DFT results

## Au4O3 (I41/amd)
DFT-r2SCAN results
electronic density of states near the Fermi level (within about 0.4 eV): 0.331 states/eV per atom

## NbBa2O4 (I4/mmm)
DFT-HSE06 results
elastic stiffness coefficient c33: 190.4 GPa
elastic stiffness coefficient c44: 39.95 GPa
ν_H: 0.301
longitudinal sound velocity v_l (polycrystalline): 5.276 km s⁻¹
aggregate shear-wave velocity V_S: 2.814 km s⁻¹
Debye temperature from elastic constants: 371.6 K

## BiPd3 (Pmmn)
DFT-PBEsol results
formation enthalpy: -0.25 eV/atom

## LuOH (R-3m)
RS-DDH results
calculated band gap: 4.53 eV